Computed values

| Formula | Symmetry | Case | Method | Remark | Result |
|---|---|---|---|---|---|
| tetragonal MoPt2 | I4/mmm | using the TaPt2 cell parameters | MACE-MPA-0 (machine-learned potential) | without LO-TO splitting | highest zone-center phonon 129 cm⁻¹ |
| hexagonal Ta2BP | P6_3/mmc | - | revTPSS | - | density of states within about 0.2 eV of the Fermi level 0.217 states/eV per atom |
| tetragonal Cd3Mg2SeTe4 | I-4m2 | - | GGA-PBEsol | - | lowest optical phonon at the zone centre (negative if imaginary) 29.88 cm⁻¹ |
| cubic Ti4Pt4Si3Ge | P-43m | - | PET-OMAD-S (machine-learned potential) | - | bulk modulus 170 GPa |